{"formula": "La2YCo9", "sg": "C2/m", "case": "Fe(Co) center (12-fold site), 1 out of 27", "xc": "r2SCAN meta-GGA", "density of states within about 0.4 eV of the Fermi level [states/eV per atom]": 0.851, "spin polarisation near the Fermi level [%]": -47.43, "net spin moment of the cell [μB]": 36.87, "largest spin moment on one atom [μB]": 2.655}
{"formula": "ScPt3Al2", "sg": "P6_3/mmc", "case": "neutral Pt(Sc) center, calculated in a cell of 48 atoms", "xc": "r2SCAN+rVV10", "density of states within about 0.4 eV of the Fermi level [states/eV per atom]": 0.286}
{"formula": "Ti3InS6", "sg": "R-3", "xc": "GFN1-xTB (tight binding)", "density of states within about 0.4 eV of the Fermi level [states/eV per atom]": 1.870}
{"formula": "Y2Sc2In2O", "sg": "I4/mmm", "case": "W substituting for Sc, 10% W", "xc": "SG4", "remark": "doubtful: the average over energy may be far from the value at the Fermi level itself, and can even change the other way", "density of states within about 0.4 eV of the Fermi level [states/eV per atom]": 0.598}
{"formula": "PdNb2Se6", "sg": "C2/m", "case": "As(Se) center (site 2 of 3), 1 out of 30", "xc": "r2SCAN meta-GGA", "density of states within about 0.4 eV of the Fermi level [states/eV per atom]": 0.219}
{"formula": "La2Pd4Ga3Si", "sg": "C222", "case": "neutral V(Pd) center (site 3 of 3), calculated in a cell of 30 atoms", "xc": "rev-vdW-DF2", "density of states within about 0.4 eV of the Fermi level [states/eV per atom]": 0.617}
{"formula": "Ta11Nb", "sg": "C2/m", "xc": "mBEEF", "density of states within about 0.4 eV of the Fermi level [states/eV per atom]": 1.328}
{"formula": "Ca6RhPt", "sg": "Amm2", "case": "neutral V(Ca) center (site 2 of 4), calculated in a cell of 24 atoms", "xc": "HSE06 hybrid DFT", "density of states within about 0.4 eV of the Fermi level [states/eV per atom]": 0.473}
{"formula": "Pt2Se3", "sg": "C2/m", "case": "neutral Se interstitial, 30-atom cell", "xc": "rev-vdW-DF2", "density of states within about 0.4 eV of the Fermi level [states/eV per atom]": 0.309}
{"formula": "Ta2Nb2Mn", "sg": "I4/mmm", "case": "Sc substituting for Ta, 1 in 10", "xc": "r2SCAN+SOC", "density of states within about 0.4 eV of the Fermi level [states/eV per atom]": 0.932}
{"formula": "Ti3Fe2Al", "sg": "P4/mmm", "case": "neutral Fe(Ti) center (13-fold site), calculated in a cell of 24 atoms", "xc": "GGA-PBEsol", "density of states within about 0.4 eV of the Fermi level [states/eV per atom]": 0.779, "spin polarisation near the Fermi level [%]": -4.19, "net spin moment of the cell [μB]": 2.558, "largest spin moment on one atom [μB]": 2.110}
{"formula": "SrAu2AgZn2", "sg": "P-3m1", "case": "neutral Au(i) center, calculated in a cell of 36 atoms", "xc": "GGA-PBEsol", "density of states within about 0.4 eV of the Fermi level [states/eV per atom]": 0.371}